DFT results

gas-phase reaction SnH2Cl2 → SnH2Cl + Cl; a collision-limit estimate on ωB97M-V//PBE0-D3(BJ) (remark: not checked against measurements); log₁₀ of the upper-bound high-pressure-limit rate coefficient in s⁻¹ at 200 °C -25.0; log₁₀ of the upper-bound high-pressure-limit rate coefficient in s⁻¹ at 300 °C -17.7; log₁₀ of the upper-bound high-pressure-limit rate coefficient in s⁻¹ at 400 °C -12.6
gas-phase reaction SnH2I2 → SnHI2 + H; a collision-limit estimate on CCSD(T)//PBE0-D3(BJ) (remark: not checked against measurements); log₁₀ of the upper-bound high-pressure-limit rate coefficient in s⁻¹ at 200 °C -15.0; log₁₀ of the upper-bound high-pressure-limit rate coefficient in s⁻¹ at 300 °C -9.4; log₁₀ of the upper-bound high-pressure-limit rate coefficient in s⁻¹ at 400 °C -5.5
gas-phase reaction Mg(dmae)2 → Mg(dmae) + dmae, dmae: 2-dimethylaminoethoxo; a collision-limit estimate on CCSD(T)//PBE0-D3(BJ) (remark: not checked against measurements); log₁₀ of the upper-bound high-pressure-limit rate coefficient in s⁻¹ at 200 °C -34.3; log₁₀ of the upper-bound high-pressure-limit rate coefficient in s⁻¹ at 300 °C -24.6; log₁₀ of the upper-bound high-pressure-limit rate coefficient in s⁻¹ at 400 °C -17.7
gas-phase reaction CoBr2 → CoBr + Br; a collision-limit estimate on CCSD(T)//PBE0-D3(BJ) (remark: not checked against measurements; a large T1 diagnostic); log₁₀ of the upper-bound high-pressure-limit rate coefficient in s⁻¹ at 200 °C -24.6; log₁₀ of the upper-bound high-pressure-limit rate coefficient in s⁻¹ at 300 °C -17.4; log₁₀ of the upper-bound high-pressure-limit rate coefficient in s⁻¹ at 400 °C -12.4
the gas-phase reaction HfH(NMe2)3 → HfH(NMe2)2 + NMe2; a collision-limit estimate on PBE0-D3(BJ) (remark: not checked against measurements); log₁₀ of the upper-bound high-pressure-limit rate coefficient in s⁻¹ at 200 °C -23.2; log₁₀ of the upper-bound high-pressure-limit rate coefficient in s⁻¹ at 300 °C -15.7; log₁₀ of the upper-bound high-pressure-limit rate coefficient in s⁻¹ at 400 °C -10.4
the gas-phase reaction BH2(OEt) → BH(OEt) + H; a collision-limit estimate on ωB97M(2)//PBE0-D3(BJ) (remark: not checked against measurements); log₁₀ of the upper-bound high-pressure-limit rate coefficient in s⁻¹ at 200 °C -31.3; log₁₀ of the upper-bound high-pressure-limit rate coefficient in s⁻¹ at 300 °C -22.9; log₁₀ of the upper-bound high-pressure-limit rate coefficient in s⁻¹ at 400 °C -16.9
the gas-phase reaction SnMe(OH)3 → SnMe(OH)2 + OH; a collision-limit estimate on ωB97M(2)//PBE0-D3(BJ) (remark: not checked against measurements); log₁₀ of the upper-bound high-pressure-limit rate coefficient in s⁻¹ at 200 °C -24.8; log₁₀ of the upper-bound high-pressure-limit rate coefficient in s⁻¹ at 300 °C -17.3; log₁₀ of the upper-bound high-pressure-limit rate coefficient in s⁻¹ at 400 °C -12.0
gas-phase reaction Nb(OEt)5 → Nb(OEt)4 + OEt; a collision-limit estimate on ωB97M(2)//PBE0-D3(BJ) (remark: not checked against measurements); log₁₀ of the upper-bound high-pressure-limit rate coefficient in s⁻¹ at 200 °C -21.8; log₁₀ of the upper-bound high-pressure-limit rate coefficient in s⁻¹ at 300 °C -14.3; log₁₀ of the upper-bound high-pressure-limit rate coefficient in s⁻¹ at 400 °C -9.1
gas-phase reaction YCp2(OH) → YCp2 + OH; a collision-limit estimate on ωB97M-V//PBE0-D3(BJ) (remark: not checked against measurements); log₁₀ of the upper-bound high-pressure-limit rate coefficient in s⁻¹ at 200 °C -41.9; log₁₀ of the upper-bound high-pressure-limit rate coefficient in s⁻¹ at 300 °C -31.6; log₁₀ of the upper-bound high-pressure-limit rate coefficient in s⁻¹ at 400 °C -24.4
the gas-phase reaction Ge(NMe2)(OiPr)3 → Ge(OiPr)3 + NMe2; a collision-limit estimate on r²SCAN-D4//PBE0-D3(BJ) (remark: not checked against measurements); log₁₀ of the upper-bound high-pressure-limit rate coefficient in s⁻¹ at 200 °C -10.6; log₁₀ of the upper-bound high-pressure-limit rate coefficient in s⁻¹ at 300 °C -5.2; log₁₀ of the upper-bound high-pressure-limit rate coefficient in s⁻¹ at 400 °C -1.4
gas-phase reaction ZnH(iBu) → ZnH + iBu; a collision-limit estimate on CCSD(T)//PBE0-D3(BJ) (remark: not checked against measurements); log₁₀ of the upper-bound high-pressure-limit rate coefficient in s⁻¹ at 200 °C -15.7; log₁₀ of the upper-bound high-pressure-limit rate coefficient in s⁻¹ at 300 °C -9.7; log₁₀ of the upper-bound high-pressure-limit rate coefficient in s⁻¹ at 400 °C -5.5
gas-phase reaction Ti(MeCp)(OEt)3 → Ti(MeCp)(OEt)2 + OEt; a collision-limit estimate on r²SCAN-D4//PBE0-D3(BJ) (remark: not checked against measurements); log₁₀ of the upper-bound high-pressure-limit rate coefficient in s⁻¹ at 200 °C -19.1; log₁₀ of the upper-bound high-pressure-limit rate coefficient in s⁻¹ at 300 °C -12.1; log₁₀ of the upper-bound high-pressure-limit rate coefficient in s⁻¹ at 400 °C -7.2
gas-phase reaction BF3(PMe3) → BF3 + PMe3; a collision-limit estimate on CCSD(T)//PBE0-D3(BJ) (remark: not checked against measurements; at the collision or kT/h limit); log₁₀ of the upper-bound high-pressure-limit rate coefficient in s⁻¹ at 400 °C 13.1
gas-phase reaction Sr(dmae)2 → Sr(dmae) + dmae, dmae: 2-dimethylaminoethoxo; a collision-limit estimate on r²SCAN-D4//PBE0-D3(BJ) (remark: not checked against measurements); log₁₀ of the upper-bound high-pressure-limit rate coefficient in s⁻¹ at 200 °C -22.4; log₁₀ of the upper-bound high-pressure-limit rate coefficient in s⁻¹ at 300 °C -14.9; log₁₀ of the upper-bound high-pressure-limit rate coefficient in s⁻¹ at 400 °C -9.6
gas-phase reaction ZnMe(CH2Ph) → ZnMe + CH2Ph; a collision-limit estimate on PBE0-D3(BJ) (remark: not checked against measurements); log₁₀ of the upper-bound high-pressure-limit rate coefficient in s⁻¹ at 200 °C -8.7; log₁₀ of the upper-bound high-pressure-limit rate coefficient in s⁻¹ at 300 °C -4.0; log₁₀ of the upper-bound high-pressure-limit rate coefficient in s⁻¹ at 400 °C -0.7
the gas-phase reaction [GaCl2(SMe)]2 → 2 GaCl2(SMe); a collision-limit estimate on PBE0-D3(BJ) (remark: not checked against measurements); log₁₀ of the upper-bound high-pressure-limit rate coefficient in s⁻¹ at 200 °C 1.9; log₁₀ of the upper-bound high-pressure-limit rate coefficient in s⁻¹ at 300 °C 5.0; log₁₀ of the upper-bound high-pressure-limit rate coefficient in s⁻¹ at 400 °C 7.2
gas-phase reaction Ti(MeCp)(OtBu)3 → Ti(MeCp)(OtBu)2 + OtBu; a collision-limit estimate on ωB97M(2)//PBE0-D3(BJ) (remark: not checked against measurements); log₁₀ of the upper-bound high-pressure-limit rate coefficient in s⁻¹ at 200 °C -20.1; log₁₀ of the upper-bound high-pressure-limit rate coefficient in s⁻¹ at 300 °C -12.9; log₁₀ of the upper-bound high-pressure-limit rate coefficient in s⁻¹ at 400 °C -7.8
the gas-phase reaction AlMe2Cl(NMe3) → AlMe2Cl + NMe3; a collision-limit estimate on r²SCAN-D4//PBE0-D3(BJ) (remark: not checked against measurements); log₁₀ of the upper-bound high-pressure-limit rate coefficient in s⁻¹ at 200 °C 4.4; log₁₀ of the upper-bound high-pressure-limit rate coefficient in s⁻¹ at 300 °C 6.9; log₁₀ of the upper-bound high-pressure-limit rate coefficient in s⁻¹ at 400 °C 8.6
gas-phase reaction P(OiPr)3 → P(OiPr)2 + OiPr; a collision-limit estimate on ωB97M-V//PBE0-D3(BJ) (remark: not checked against measurements); log₁₀ of the upper-bound high-pressure-limit rate coefficient in s⁻¹ at 200 °C -22.9; log₁₀ of the upper-bound high-pressure-limit rate coefficient in s⁻¹ at 300 °C -15.3; log₁₀ of the upper-bound high-pressure-limit rate coefficient in s⁻¹ at 400 °C -9.9
the gas-phase reaction SnF4(NH3) → SnF4 + NH3; a collision-limit estimate on CCSD(T)//PBE0-D3(BJ) (remark: not checked against measurements); log₁₀ of the upper-bound high-pressure-limit rate coefficient in s⁻¹ at 200 °C 4.6; log₁₀ of the upper-bound high-pressure-limit rate coefficient in s⁻¹ at 300 °C 6.8; log₁₀ of the upper-bound high-pressure-limit rate coefficient in s⁻¹ at 400 °C 8.3
the gas-phase reaction Nb(SiH3)F4 → NbF4 + SiH3; a collision-limit estimate on CCSD(T)//PBE0-D3(BJ) (remark: not checked against measurements); log₁₀ of the upper-bound high-pressure-limit rate coefficient in s⁻¹ at 200 °C -2.0; log₁₀ of the upper-bound high-pressure-limit rate coefficient in s⁻¹ at 300 °C 1.4; log₁₀ of the upper-bound high-pressure-limit rate coefficient in s⁻¹ at 400 °C 3.7
the gas-phase reaction PtF2 → PtF + F; a collision-limit estimate on ωB97M-V//PBE0-D3(BJ) (remark: not checked against measurements; spin-orbit coupling is treated only roughly); log₁₀ of the upper-bound high-pressure-limit rate coefficient in s⁻¹ at 200 °C -28.3; log₁₀ of the upper-bound high-pressure-limit rate coefficient in s⁻¹ at 300 °C -20.4; log₁₀ of the upper-bound high-pressure-limit rate coefficient in s⁻¹ at 400 °C -14.8
gas-phase reaction Zr(vinyl)(NMe2)3 → Zr(NMe2)3 + vinyl; a collision-limit estimate on ωB97M(2)//PBE0-D3(BJ) (remark: not checked against measurements); log₁₀ of the upper-bound high-pressure-limit rate coefficient in s⁻¹ at 200 °C -20.0; log₁₀ of the upper-bound high-pressure-limit rate coefficient in s⁻¹ at 300 °C -13.3; log₁₀ of the upper-bound high-pressure-limit rate coefficient in s⁻¹ at 400 °C -8.5
gas-phase reaction SiF2(OH)2 → SiF(OH)2 + F; a collision-limit estimate on r²SCAN-D4//PBE0-D3(BJ) (remark: not checked against measurements); log₁₀ of the upper-bound high-pressure-limit rate coefficient in s⁻¹ at 200 °C -55.9; log₁₀ of the upper-bound high-pressure-limit rate coefficient in s⁻¹ at 300 °C -43.1; log₁₀ of the upper-bound high-pressure-limit rate coefficient in s⁻¹ at 400 °C -34.1